crystal	space group	system	functional	remark	result	experiment
Ge3AsP2	C2/m, No. 12	aluminum replacing germanium (next to 1 Ge and 3 P), sublattice concentration 1/18	r2SCAN+D3(BJ)	-	calculated maximum gap around the Fermi energy 0.630 eV; calculated electronic gap between occupied and empty levels 0.000 eV	-
PtNbGe	Pnma, No. 62	(001)-oriented surface, 11.2 Å thick film	r2SCAN	-	surface energy γ 1.86 J/m^2	-
NiFeB2	P21/m, No. 11	(010)-oriented surface, 6.0 Å thick film	PBEsol	-	WF 5.16 eV	-
BiBa4TeO	P21/m, No. 11	-	r2SCAN+rVV10+SOC	-	density of states within about 0.4 eV of the Fermi energy 0.662 states/eV per atom	-
Na2In2SiS6	Cc	I substituting for S (site 1 of 6), 1 in 24	MS1	doubtful: it includes the strain energy of another functional's geometry	substitution energy 1.55 eV	-
ordered Si0.5Ge0.5	C2, No. 5	neutral vacancy on the germanium sublattice (site 2 of 3), simulation box of 30 atoms	AM05	-	calculated electronic gap between occupied and empty levels 0.000 eV	-
Ag3RhCa4	R-3m, No. 166	(10-10)-oriented surface, 4.4 Å thick film	HSEsol	-	WF 2.65 eV	-
NbCu6O8	Fm-3m, No. 225	neutral vacancy on the oxygen sublattice, simulation box of 30 atoms	HSE06	-	density of states within about 0.4 eV of the Fermi energy 0.236 states/eV per atom	-
Mn4V5Ti	P4/mmm, No. 123	(110)-oriented surface, 8.1 Å thick film	r2SCAN	-	surface energy γ 3.07 J/m^2	-
TaZrSr2O6	Fm-3m, No. 225	-	r2SCAN	-	formation energy from the elements -3.34 eV per atom	-
VNbCSn	P-6m2, No. 187	(11-20)-oriented surface, 4.7 Å thick film	PBEsol	-	density of states within about 0.2 eV of the Fermi energy 0.621 states/eV per atom	-
B20 RuSi	-	bromine replacing silicon, sublattice concentration 1/16	r2SCAN	-	a 4.747 angstrom; mean dopant–neighbour distance over the 13 closest atoms 2.829 angstrom; relative change in volume per atom 2.465 %	-
KInSe	Cmcm	-	MACE-MPA-0 (machine-learned potential)	-	lowest zone-center optical phonon frequency (negative if imaginary) 38.66 1/cm	-
chalcopyrite AlAgS2	I-42d, No. 122	sodium replacing aluminum, 25% Na doping	WC	-	calculated maximum gap around the Fermi energy 1.839 eV; calculated electronic gap between occupied and empty levels 0.000 eV	undoped AlAgS2 (chalcopyrite, I-42d): band gap = 3.13 eV
Pt6IrFe	I4/mmm, No. 139	(100)-oriented surface, 7.7 Å thick film	PBEsol	-	surface energy γ 2.47 J/m^2	-
W4Ti	I4/m, No. 87	(110)-oriented surface, 10.0 Å thick film	PBEsol	-	surface energy γ 4.07 J/m^2	-
Zn2AuBaSi	I4mm, No. 107	aluminum replacing zinc, sublattice concentration 1/10	HSE06	-	density of states within about 0.4 eV of the Fermi energy 0.314 states/eV per atom	-
VTe4	P4/mcc, No. 124	(100)-oriented surface, 12.7 Å thick film	LDA	-	WF 4.88 eV	-
Sr2MnO3F	P4/nmm	(100) surface, 5.7 Å film	r2SCAN+rVV10	not the ground state; doubtful: it includes the strain energy of another functional's geometry	surface energy γ 1.14 J/m^2	-
Hf2RhNiCu2Al2	P-4m2	Pd substituting for Rh, 1 in 4	r2SCAN	-	a 4.361 angstrom; unit-cell parameter c 6.187 angstrom; mean dopant–neighbour distance over the 8 closest atoms 2.710 angstrom; relative change in volume per atom 0.298 %	-
Sc5PS4	Immm	(001) surface, 9.1 Å film	HSE06	-	WF 2.96 eV	-
Zn5Zr2Sc	I4/mmm, No. 139	(100)-oriented surface, 8.9 Å thick film	PBEsol	-	density of states within about 0.2 eV of the Fermi energy 0.770 states/eV per atom	-
InZr2ScN	P4/mmm, No. 123	neutral vacancy on the indium sublattice, 30-atom cell, μi = μi(pure element)	r2SCAN	-	E_f 3.36 eV	-
ordered Hf0.2Zr0.8Se2	C2/m, No. 12	atomically thin sheet, 2-layer stack	r2SCAN+D3(BJ)-ATM	-	hole effective mass mh* harmonically averaged over directions 0.206 m_e	-